First-principles data

An Al atom (bonded to 4 O at 1.73 to 1.80 Å; 2.5 Å from the defect's centre; 4.2 Å into the amorphous Al2O3 from the interface at the N face (000-1) of Al0.25Ga0.75N) at an O vacancy (charge +2; 3.2 Å into the amorphous Al2O3 from the interface at the N face (000-1) of Al0.25Ga0.75N) in a stack of Al2O3/Al0.25Ga0.75N(0001) was studied in PBEsol ΔSCF on HSE06 geometries (remark: atoms' shifts narrowly missed their lab check; one small model of the interface; the glass has partly ordered; includes a wider rearrangement of the stack; atoms move off their sites; the frozen core made Al's shifts 12% off in test molecules; includes this model's interface dipole), where its Al 2p XPS peak shift towards higher binding energy from the mean peak position inside defect-free Al0.25Ga0.75N equals 1.92 eV, its initial-state contribution to the Al 2p core-level shift relative to the mean line position inside defect-free Al0.25Ga0.75N equals 1.19 eV and its ΔEB(Al 2p), final-state component, referred to the average line inside the Al0.25Ga0.75N in the defect-free structure equals 0.73 eV.
Within HSE06 ΔSCF on r2SCAN geometries, F on O's site next to F on O's site in α-Al2O3 (R-3c) (charge -2, atom: Al with 3 O at 1.94 to 2.15 Å, 1.2 Å from the defect) (remark: such values missed their lab check, which had only other elements) is found to have an Al 2p core-level shift (CLS) referenced to the ideal bulk crystal of -2.08 eV.
The Ga–vacancy complex (Ga_{Al}–v_{N}) in wurtzite AlN (P6_3mc, #186) (charge +1, atom: Al with 3 N at 1.86 to 1.87 Å, 2.0 Å from the defect) was studied in HSE06 ΔSCF on r2SCAN geometries (remark: such values missed their lab check, which had only other elements), where its Al 2p core-level shift (CLS) referenced to the ideal bulk crystal equals 0.86 eV.
The Al–Se complex (Al_{Si}–Se_{Si}) in diamond cubic Si (charge +1, atom: Al with 3 Si at 2.40 to 2.41 Å and 1 Se at 2.57 Å, part of the defect) was studied in r2SCAN ΔSCF (remark: such values missed their lab check, which had only other elements; one k-point can split like atoms by about 0.3 eV), where its Al 2p core-level shift with respect to Al_Si in the -1 charge state equals 1.50 eV, its initial-state Al 2p binding-energy shift with respect to the Al_Si defect with charge -1 equals 1.41 eV and its Al 2p XPS shift due to final-state effects (referenced to aluminum substituting for silicon in the -1 charge state) equals 0.09 eV.
Within PBEsol ΔSCF on HSE06 geometries, an Al atom (bonded to 3 O at 1.72 to 1.77 Å and 1 N at 1.87 Å; bonded to the added N; 0.5 Å into the amorphous Al2O3 from the interface) at an O vacancy with added NH (charge +2; 1.4 Å into the amorphous InGaZnO4 from the interface) in a stack of a-Al2O3 on a-InGaZnO4 (remark: atoms' shifts narrowly missed their lab check; one small model of the interface; includes a wider rearrangement of the stack; the passivant doesn't stay bonded at the defect; the frozen core made Al's shifts 12% off in test molecules) is found to have an Al 2p BE shift vs. the same atom without the defect of 0.55 eV, an Al 2p core-level shift in the initial-state approximation, with respect to the same atom in the absence of the defect of 0.63 eV and a core-hole screening contribution to the Al 2p shift with respect to the same atom in the absence of the defect of -0.08 eV.
The Al–Mg complex (Al_{Si}–Mg_{Si}) in alpha-quartz SiO2 (charge -1, atom: Al with 4 O at 1.69 to 1.88 Å, part of the defect) was studied in HSE06 ΔSCF on r2SCAN geometries (remark: such values missed their lab check, which had only other elements), where its Al 2p core-level shift with respect to Al_Si in the -1 charge state equals 0.99 eV.
An Al atom (bonded to 3 O at 1.73 to 1.87 Å and 1 Al at 2.58 Å; 1.2 Å from the defect's centre; 3.8 Å into the amorphous Al2O3 from the interface) at an O vacancy (charge 0; 4.4 Å into the amorphous Al2O3 from the interface) in a stack of a-Al2O3 on a-SiO2 was studied in r2SCAN ΔSCF on HSE06 geometries (remark: atoms' shifts narrowly missed their lab check; one small model of the interface; includes a wider rearrangement of the stack; atoms move off their sites; the frozen core made Al's shifts 12% off in test molecules), where its ΔBE(Al 2p) vs. the interior mean of defect-free amorphous Al2O3 equals -1.05 eV.
Within r2SCAN ΔSCF, the Al–Mg complex (Al_{Zn}–Mg_{Zn}) in InGaZnO4 (P2/m, #10) (Ga and Zn ordered in rows, charge +1, atom: Al with 5 O at 1.79 to 2.23 Å, part of the defect) (remark: such values missed their lab check, which had only other elements) is found to have an Al 2p core-level shift with respect to Al_Ga in the 0 charge state of 0.58 eV, an initial-state Al 2p binding-energy shift with respect to the Al_Ga defect with charge 0 of 0.54 eV and an Al 2p XPS shift due to final-state effects (referenced to aluminum substituting for gallium in the 0 charge state) of 0.04 eV.